First-principles data

compound, symmetry, system, measured, theory, remark, result
rutile NiF2, P42/mnm, -0.8% biaxial strain in the (001) plane, "unstrained NiF2 (rutile, P42/mnm): ordered moment 2 μB (for Ni)", r2SCAN meta-GGA, -, largest local spin magnetic moment μ_spin 1.738 Bohr magnetons; elastic strain energy 1.090 meV/atom; half-trace of the in-plane stress tensor (compression negative) -1.536 GPa
EuSrHfZrO6, F-43m, -, -, r2SCAN meta-GGA, -, largest local spin magnetic moment μ_spin 6.593 Bohr magnetons
BaFeF5, P212121, -, -, r2SCAN meta-GGA, -, largest local spin magnetic moment μ_spin 4.260 Bohr magnetons
CdMnO2, R-3m, +2.25% (0001) biaxial strain, -, revPBE, not the ground state, largest local spin magnetic moment μ_spin 4.388 Bohr magnetons
chromium(II) bromide (CrBr2), C2/m, at 3 GPa, -, DFT-LDA, not the ground state; doubtful: it relaxed to a cell whose proportions differ from the given one's by over 8%, largest local spin magnetic moment μ_spin 3.998 Bohr magnetons
Mg6CuS7, R-3m, -, -, GGA-PBE, -, largest local spin magnetic moment μ_spin 0.317 Bohr magnetons
CdMnCl4, -, "atomically thin sheet, strained +3.6% along both in-plane axes", -, PBEsol+U, -, largest local spin magnetic moment μ_spin 4.654 Bohr magnetons; elastic strain energy 12.81 meV/atom; average in-plane stress (tensile positive) 1.365 N/m
Cd4Fe6O13, Fmm2, -, -, r2SCAN meta-GGA, -, largest local spin magnetic moment μ_spin 3.970 Bohr magnetons